compound & symmetry & system & functional & result \\
\hline
Fe$_4$Co$_6$MnPdNi$_4$ & Fmmm, No. 69 & - & r2SCAN & total magnetic moment per atom 1.81 μB/atom \\
zirconium germanate (ZrGeO$_4$) & I4$_1$/a, No. 88 & (001) slab, thickness t = 10.5 Å & PBEsol & surface energy σ 1.10 J m-2 \\
CuPt-ordered Ga2AsSb & R3m & neutral As-on-Sb antisite, 28-atom cell, from the pure elements & PBE & defect formation energy -0.44 eV \\
PtSn$_4$ & Ccce, No. 68 & - & r2SCAN & near-Fermi-level density of states (DOS, window half-width ≈ 0.4 eV) 0.315 states/eV per atom \\
MnP-type NiSi & Pnma & (001) surface, 8.3 Å film & PBEsol & near-Fermi-level density of states (DOS, window half-width ≈ 0.2 eV) 0.506 states/eV per atom \\
ordered K$_{0.5}$Li$_{0.5}$Ti$_2$O$_4$ & F$\bar{4}$3m, No. 216 & - & vdW-DF-C09 & near-Fermi-level density of states (DOS, window half-width ≈ 0.4 eV) 0.364 states/eV per atom \\
ordered Ga$_{0.75}$Al$_{0.25}$P$_{0.5}$As$_{0.5}$(010) surface & Cm, No. 8 & thickness t = 3.9 Å & PET-OMat-S+D3(BJ) (machine-learned potential) & surface energy σ 0.79 J m-2 \\
corundum-type indium(III) sulfide(10$\bar{1}$1) surface & - & thickness t = 5.5 Å & PBE & CBM depth below vacuum 4.71 eV \\